When SiH4(ads) on N(CH3)2-precovered Mo(110) with a N(CH3)2 areal density of 2.7 × 10^14 cm⁻² (1.12 nm² cell) is calculated with rev-vdW-DF2 (remark: the layer rearranges into a higher form than its reference, and a lower one may exist; an adsorbed state may be short-lived; it may split as it lands), the minimum adsorbate–surface Si–Mo distance is 2.49 Å, the minimum adsorbate–surface H–Mo distance is 1.82 Å and the maximum Si-H bond length within the adsorbate is 1.78 Å.